[transition-state theory with Eckart tunneling on PBE0-D3(BJ)//ωB97X-D3(BJ)] the gas-phase silylation HfCl4 + SiH2Cl2 → Hf(SiHCl2)Cl3 + HCl (remark: not checked against measurements): decadic logarithm of the reaction rate constant in cm³ per molecule per second at 100 °C in the high-pressure limit = -39.2, decadic logarithm of the reaction rate constant in cm³ per molecule per second at 200 °C in the high-pressure limit = -33.9, decadic logarithm of the reaction rate constant in cm³ per molecule per second at 300 °C in the high-pressure limit = -30.4, decadic logarithm of the reaction rate constant in cm³ per molecule per second at 400 °C in the high-pressure limit = -28.0
[r2SCAN with semicore states] a-InGaZnO (In:Ga:Zn = 1:3:6), Zn atom (bonded to 5 O at 1.97 to 2.15 Å), non-defective cell, melt-quench realization 2 (remark: such values missed their lab check; a learned potential made the glass): C_Q(⁶⁷Zn) = 16.0 MHz
[one-shot HSE06 on r2SCAN+rVV10 orbitals and geometries] free-standing α-Al2O3(01-12) thin film (corundum, R-3c, 8 cation layers), orientation referred to a 4.8 Å × 4.8 Å × 13.0 Å cell, in-plane strain ε_xx = ε_yy = -2%, uncovered faces (remark: this method missed its lab check; the k-mesh can miss a band edge): E_vac − E_VBM(bulk) averaged over both surfaces = 8.09 eV
[rev-vdW-DF2] SiH3SiHSiH3(a) → SiH3SiH(a) + SiH3(a) at the Si-terminated NiSi2(111) surface (remark: this method missed its lab check): energy barrier for the surface reaction from the adsorbed initial state = 0.50 eV
[DFT-r2SCAN] hexagonal ZrBe5 (P6/mmm), r2SCAN-relaxed structure: ballistic conductance per unit area across the (0001) plane = 0.364 ×10¹⁵ S/m², ballistic conductance per unit area across the (10-10) plane = 0.386 ×10¹⁵ S/m², ballistic conductance per unit area across the (11-20) plane = 0.384 ×10¹⁵ S/m², ballistic conductance per unit area across the (10-11) plane = 0.385 ×10¹⁵ S/m²
[DFT-PBEsol] interstitial C at the Σ23 (5 -14 3)/(-5 -13 6) asymmetric GB of bcc Mo, θ = 40.5°, site no. 78 of 82 in order of increasing energy from a machine-learning potential, 0.66 solutes per nm² (remark: not checked against measurements): segregation energy E_seg, referenced to the lowest-energy site in bulk Mo (negative means segregation is favorable) = -0.14 eV
[HSE06-D3(BJ)//r2SCAN+rVV10] silanol-terminated SiO2(101) in the α-cristobalite structure, α_OH = 4.9 OH/nm² (single silanols only), reaction O-H* + AlMe3 → O-AlMe2* + CH4 (first ligand exchange), 1.63 nm² simulation cell (remark: r2SCAN+rVV10 missed its lab check on barriers): ΔE‡ (from the adsorbed state) = 0.51 eV, E_TS relative to separated reactants = -0.60 eV, E_b,rev referenced to the adsorbed products = 1.98 eV
[r2SCAN+rVV10] Hf0.5Zr0.5O2 with the monoclinic P21/c structure and 6.25% cationic substitution by Ti, in-plane lattice fixed to the polar phase's (111) plane at +2% biaxial strain, most stable orientation of this phase, one Hf15Zr15Ti2O64 special quasirandom structure: mean Z* of Ti = 5.16 e, mean Z* of Hf = 5.24 e, mean Z* of Zr = 5.30 e, mean Z* of O = -2.63 e
[r2SCAN with HSE06 band edges] zinc-blende Ge0.5Si0.5, Al_{Si} center (remark: this method missed its lab check): max. stable charge state q = 0.00 e, minimum stable charge state = -1 e
[DFT-PBEsol] cerium-doped tetragonal-phase Hf0.5Zr0.5O2 (P42/nmc), doping level 6.25% of cation sites, in-plane lattice fixed to the polar phase's (111) plane at +3% biaxial strain, most stable orientation of this phase, one Hf15Zr15Ce2O64 special quasirandom structure (remark: not checked against measurements; the tetragonal cell is distorted, and is tetragonal only on average): one third of the trace of the optical dielectric tensor = 5.47
[DFT-r2SCAN] wurtzite GaN with Sc on 8.33% of the cation sites, (0001) film at 0% biaxial strain, one quasi-random Ga44Sc4N48 cell, uniform polarization reversal through the layered hexagonal structure: P_s = ΔP/2 along the c axis = 129.8 μC/cm2
[PBEsol ΔSCF on r2SCAN+rVV10 geometries] clean (0001) surface of ruthenium, surface Ru atom (bonded to 9 Ru, and to Zr of the adsorbate; 0.1 Å below the adsorbate-free surface's top heavy atom) beside intact adsorbed ZrCl4, surface concentration Γ = 0.99 nm⁻² (remark: its lab check passed, but had no case like this): Ru 3d5/2 core-electron binding energy (CEBE) from E_F on a scale anchored to one measured line = 279.51 eV, XPS chemical shift of Ru 3d5/2 from the substrate component = -0.48 eV
[PBEsol (partly with r2SCAN force constants) + T-matrix and Boltzmann transport] tetragonal germanium oxide, As_{Ge} center, direction-averaged, q = +1, n_def = 1e20 cm⁻³, carrier-phonon scattering not included (remark: the same calculation in r2SCAN missed its lab check on dopants that give free carriers; the defect's scattering is probably a little low; the change in the bonds probably reaches beyond the atoms calculated): thermal conductivity (lattice part, 200 K) = 74.5 W/(m·K), thermal conductivity (lattice part, 400 K) = 30.5 W/(m·K), thermal conductivity (lattice part, 600 K) = 19.2 W/(m·K)
[ωB97M-V//ωB97X-D3(BJ)] gaseous PdOBr⁻, anion of: bromooxopalladium: ground-state spin multiplicity (2S + 1) = 3
[HSE06 on r2SCAN geometries] amorphous InGaZnO4 quenched at 3 K/ps, Ga atom (bonded to 4 O at 1.83 to 1.92 Å), non-defective cell, melt-quench realization 7 (remark: such values missed their lab check; a learned potential made the glass): gallium-71 quadrupolar coupling C_Q = 22.0 MHz
[DFT-PBEsol] germanium-doped ZrO2, antipolar orthorhombic phase (Pbca), dopant concentration 6.25% of cation sites, in-plane lattice fixed to the polar phase's (001) plane at -2% biaxial strain, most stable orientation of this phase, one Zr30Ge2O64 special quasirandom structure (remark: not checked against measurements): short lattice constant of the pseudocubic cell = 4.932 Å, intermediate edge length of the pseudocubic cell = 5.106 Å, long-axis lattice parameter of the pseudocubic cell = 5.173 Å